{"formula": "Ag at the Σ19 (116)[1-10] symmetric tilt grain boundary in bcc Mo", "case": "most stable interstitial site, one solute atom per 0.61 nm²", "xc": "r2SCAN", "remark": "this method missed its lab check", "segregation energy from a substitutional site in bulk Mo (negative if bound) [eV]": -0.80}
{"formula": "Ti-doped tetragonal Hf0.5Zr0.5O2 (P42/nmc) with 12.5% of the cation sites substituted", "case": "Hf14Zr14Ti4O64 SQS supercell, one configuration, matched to the polar phase's (111) plane at 0% biaxial strain, own lowest-energy orientation", "xc": "r²SCAN+rVV10", "remark": "the tetragonal cell is distorted, and is tetragonal only on average", "mean Bader charge of Ti [e]": 2.35, "mean Bader charge of Hf [e]": 2.73, "mean Bader charge of Zr [e]": 2.70, "mean Bader charge of O [e]": -1.33}
{"formula": "second TS in the aqueous Si-O bond-breaking reaction between HF and the Si(OSiH3)2(OH)-OSiH3 cluster model of SiO2", "case": "3 further explicit waters, etchant at 1 mol/L, associative path; at this point: H transfer", "xc": "ωB97M-V/SMD//B3LYP-D4", "Si-O Wiberg bond order (bond to the leaving group)": 0.43, "intrinsic atomic orbital charge on the central Si [e]": 1.91, "intrinsic atomic orbital charge on the leaving O [e]": -0.92}
{"formula": "Si(111) with a monolayer of H (one on each outermost Si atom)", "case": "etch step (*Si)Si(OH)3 + HF(g) → *SiH + SiF(OH)3(g) (HF breaking the last Si-Si back bond), lateral cell size: 1.15 nm²", "xc": "r²SCAN+rVV10", "length of the new Si-H bond in the product [Å]": 1.50}